First-principles data

rutile-type IrO2, point defect V_O^0, 24 atoms per supercell | r2SCAN meta-GGA (remark: doubtful: the average over energy may be far from the value at the Fermi level itself, and can even change the other way) | density of electronic states g(E) within roughly 0.4 eV on either side of the Fermi level: 0.477 states/eV per atom
NbWS4, ultrathin sheet | GFN1-xTB (tight binding) | density of electronic states g(E) within roughly 0.4 eV on either side of the Fermi level: 0.567 states/eV per atom
rhombohedral SnSiGe2 (#160) | DFT (PBEsol) | density of electronic states g(E) within roughly 0.4 eV on either side of the Fermi level: 0.091 states/eV per atom
β-pyrochlore CsOs2O6 | DFT (PBEsol) (remark: doubtful: the average over energy may be far from the value at the Fermi level itself, and can even change the other way) | density of electronic states g(E) within roughly 0.4 eV on either side of the Fermi level: 0.616 states/eV per atom
WCrSi4 (C2/m), neutral Cr vacancy, 36-atom cell | DFT (PBEsol) (remark: doubtful: the average over energy may be far from the value at the Fermi level itself, and can even change the other way) | density of electronic states g(E) within roughly 0.4 eV on either side of the Fermi level: 0.170 states/eV per atom
monoclinic Nb2W2S7Se (#6) | DFT-LDA (remark: doubtful) | density of electronic states g(E) within roughly 0.4 eV on either side of the Fermi level: 0.447 states/eV per atom
orthorhombic NbMo3S8 (#25), point defect P_S (site 3 of 4), 12.5% P doping | PBE+D3(BJ) (remark: doubtful) | density of electronic states g(E) within roughly 0.4 eV on either side of the Fermi level: 0.384 states/eV per atom
HfTiC2 (P4/mmm) | AM05 | density of electronic states g(E) within roughly 0.4 eV on either side of the Fermi level: 0.154 states/eV per atom
tetragonal Ta2W (#123) | r2SCAN meta-GGA | density of electronic states g(E) within roughly 0.4 eV on either side of the Fermi level: 0.873 states/eV per atom
tetragonal Ge3C (#115), point defect Ga_Ge (site 2 of 4), 16.7% Ga doping | DFT (PBEsol) | density of electronic states g(E) within roughly 0.4 eV on either side of the Fermi level: 0.142 states/eV per atom
rhombohedral PbSiGe2 (#160) | DFT-LDA | density of electronic states g(E) within roughly 0.4 eV on either side of the Fermi level: 0.106 states/eV per atom
hexagonal InAl3C3 (#187), point defect N_C (5-fold site), 16.7% N doping | r2SCAN meta-GGA | density of electronic states g(E) within roughly 0.4 eV on either side of the Fermi level: 0.193 states/eV per atom
trigonal TaNbS2Se2 (#156) | PBE+D3(BJ) (remark: doubtful) | density of electronic states g(E) within roughly 0.4 eV on either side of the Fermi level: 0.660 states/eV per atom
TiSnS2Se2, ultrathin sheet | DFT-LDA | density of electronic states g(E) within roughly 0.4 eV on either side of the Fermi level: 0.267 states/eV per atom
hexagonal TaN (#187), -2.4% biaxial strain in the (0001) plane | revPBE | density of electronic states g(E) within roughly 0.4 eV on either side of the Fermi level: 0.047 states/eV per atom
tetragonal Nb4CN4 (#87) | DFT (PBE) | density of electronic states g(E) within roughly 0.4 eV on either side of the Fermi level: 0.234 states/eV per atom | excess enthalpy over a mechanical mixture of I4/m Nb4N5 and I4/m Nb4C5: -1.426 meV atom⁻¹